Simulation summary

## orthorhombic YF3 (space group Pnma), Sr on Y's site
the study of a defect (r2SCAN, along one configuration coordinate) results
defect luminescence FWHM at 300 K: 0.79 eV
HR factor of the defect: 47.6

## Ga2Al4O8(O2) (space group Pnnm), Hg on Al's site
the study of a defect (r2SCAN, along one configuration coordinate) results
defect luminescence FWHM at 300 K: 0.98 eV
HR factor of the defect: 18.6

## tetragonal rutile tin dioxide, Co on the Sn site
the study of a defect (r2SCAN, along one configuration coordinate) results
defect luminescence FWHM at 300 K: 0.48 eV
HR factor of the defect: 7.1

## KSO₂Br (space group Pmmn), Mn on the S site
the study of a defect (r2SCAN+rVV10, along one configuration coordinate) results
defect luminescence FWHM at 300 K: 0.63 eV
HR factor of the defect: 25.6

## calcium zinc oxysulfide (space group P6₃mc), Bi on the S site
the study of a defect (r2SCAN, along one configuration coordinate) results
defect luminescence FWHM at 300 K: 0.46 eV
HR factor of the defect: 15.8

## ordered Mg₀.₅Cd₀.₅Te₀.₂₅Se₀.₇₅ (space group C2), In on the Cd site
the study of a defect (r2SCAN+rVV10, along one configuration coordinate) results
defect luminescence FWHM at 300 K: 0.46 eV
HR factor of the defect: 37.4

## beta-Ga2O3 (space group C2/m), Ni on Ga's site
the study of a defect (r2SCAN, along one configuration coordinate) results
defect luminescence FWHM at 300 K: 0.60 eV
HR factor of the defect: 13.3

## MgP₂ (space group Pna2₁), Sc on the P site
the study of a defect (r2SCAN, along one configuration coordinate) results
defect luminescence FWHM at 300 K: 0.41 eV
HR factor of the defect: 43.4

## silicon diselenide (space group P2₁/c), Fe on the Si site
the study of a defect (r2SCAN+rVV10, along one configuration coordinate) results
defect luminescence FWHM at 300 K: 0.31 eV
HR factor of the defect: 10.5

## CuCdAlS3 (space group Cm), K on Al's site
the study of a defect (r2SCAN, along one configuration coordinate) results
defect luminescence FWHM at 300 K: 0.19 eV

## HgAg₂GeTe₃S (space group Cm), Ni on the Ag site
the study of a defect (r2SCAN+rVV10, along one configuration coordinate) results
defect luminescence FWHM at 300 K: 0.20 eV
HR factor of the defect: 7.7

## stannite CuZn2InS4 (space group I-42m), Cr on In's site
the study of a defect (r2SCAN, along one configuration coordinate) results
defect luminescence FWHM at 300 K: 0.32 eV
HR factor of the defect: 10.0

## CdCu₂GeTe₃Se (space group Cm), Zr on the Cu site
the study of a defect (r2SCAN+rVV10, along one configuration coordinate) results
defect luminescence FWHM at 300 K: 0.19 eV
HR factor of the defect: 8.7

## wolframite-type scandium tantalate (space group P2/c), Hf on the Ta site
the study of a defect (r2SCAN, along one configuration coordinate) results
defect luminescence FWHM at 300 K: 0.67 eV
HR factor of the defect: 21.6

## tetragonal yttrium oxyfluoride, C on the O site
the study of a defect (r2SCAN, along one configuration coordinate) results
defect luminescence FWHM at 300 K: 0.78 eV
HR factor of the defect: 18.5

## YAl7N8 (space group Cm), Mn on Y's site
the study of a defect (r2SCAN, along one configuration coordinate) results
defect luminescence FWHM at 300 K: 0.57 eV
HR factor of the defect: 9.3

## ordered Mg₀.₅Cd₀.₅Se (space group P-4m2), P on the Se site
the study of a defect (r2SCAN+rVV10, along one configuration coordinate) results
defect luminescence FWHM at 300 K: 0.34 eV
HR factor of the defect: 10.8

## β-vanadium(V) oxide, Co on the vanadium site
the study of a defect (r2SCAN+rVV10, along one configuration coordinate) results
defect luminescence FWHM at 300 K: 0.52 eV
HR factor of the defect: 16.5

## BaGaBO₃F₂ (space group P6₃/m), Ni on the B site
the study of a defect (r2SCAN, along one configuration coordinate) results
defect luminescence FWHM at 300 K: 0.71 eV
HR factor of the defect: 25.3

## ordered CdTe₀.₅Se₀.₅ (space group P-4m2), Tl on the Cd site
the study of a defect (r2SCAN+rVV10, along one configuration coordinate) results
defect luminescence FWHM at 300 K: 0.34 eV
HR factor of the defect: 26.1

## MgCd3Te4 (space group Amm2), As on Te's site
the study of a defect (r2SCAN+rVV10, along one configuration coordinate) results
defect luminescence FWHM at 300 K: 0.28 eV
HR factor of the defect: 10.1

## HgCu₂SiS₄ (space group Pmn2₁), Co on the Cu site
the study of a defect (r2SCAN, along one configuration coordinate) results
defect luminescence FWHM at 300 K: 0.26 eV
HR factor of the defect: 8.5

## rock-salt magnesium sulfide (space group Fm-3m), Sb on the S site
the study of a defect (r2SCAN, along one configuration coordinate) results
defect luminescence FWHM at 300 K: 0.45 eV
HR factor of the defect: 14.2

## Ni₃Mg₂O₈ (space group C2/m), W on the Ni site
the study of a defect (r2SCAN, along one configuration coordinate) results
defect luminescence FWHM at 300 K: 0.48 eV
HR factor of the defect: 8.0

## Ag₂GeS₃ (space group Cmc2₁), vanadium on the Ge site
the study of a defect (r2SCAN, along one configuration coordinate) results
defect luminescence FWHM at 300 K: 0.26 eV
HR factor of the defect: 7.5

## TiPb₃O₅ (space group P2₁), Li on the Pb site
the study of a defect (r2SCAN, along one configuration coordinate) results
defect luminescence FWHM at 300 K: 0.55 eV
HR factor of the defect: 14.2

## ordered AgGaSe₀.₅S₁.₅ (space group C2), Ti on the Ga site
the study of a defect (r2SCAN, along one configuration coordinate) results
defect luminescence FWHM at 300 K: 0.29 eV
HR factor of the defect: 6.7